DFT results

[transition-state theory on RPBE//r2SCAN+rVV10] β-Si3N4(0001) with 6.0 OH and 6.0 NH per nm², etch step (*N)2(*NH)SiF + HF(g) → (*N)2SiF2···*NH2 (HF adding across the Si-N back bond (to *NH)), 1.50 nm² cell (remark: r2SCAN+rVV10 missed its lab check on barriers; the surface is metastable, as it has a lower form): log10 k (k in s⁻¹, reaction from the adsorbed state, 25 °C) = -14.7, log10 k (k in s⁻¹, reaction from the adsorbed state, 250 °C) = -3.1
[HSE06] diamond-cubic Ge (Fd-3m), Cd on Ge's site, in its lowest form at each charge: minimum eigenvalue of the elastic dipole tensor P(q = -1), electron chemical potential at the VBM (positive for a defect that expands the host) = 0.4 eV, P2 (principal elastic dipole components ordered P1 ≤ P2 ≤ P3, positive = expansive), q = -1, EF = E_VBM = 7.6 eV, highest principal component of the elastic dipole tensor, P_max (charge state -1, Fermi level at the valence band maximum, positive for expansion of the host) = 7.6 eV
[PBEsol ΔSCF on r2SCAN+rVV10 geometries] bare Cu(111), F atom (bonded to Sn, and to 2 Cu of the surface) of intact adsorbed SnF4, coverage 1.14 per nm² (remark: its lab check passed, but had no case like this; partly dissociated, with a bond stretched by over 18%): F 1s core-level binding energy relative to EF (calibrated against one experimental peak) = 683.64 eV
[rev-vdW-DF2] amorphous SiO2 surface model (OH coverage = 4.1 nm⁻²), band of the C-C stretch of CH3 bonded to C (mixed with the N-C stretch of CH2 bonded to C and N; the lower in wavenumber of 2 such; 2 modes per cell) at the reacting site after the step O-H* + O-Hf(NEtMe)3* → (O)2Hf(NEtMe)2* + HNEtMe (earlier: Hf(NEtMe)4 binds at O-H and loses NEtMe as HNEtMe), simulation cell of 1.5 nm² (remark: such values missed their lab check in r2SCAN+rVV10; one small patch, and a learned potential made the glass; the product may have lower forms): intensity-weighted band centre (harmonic) = 876 cm-1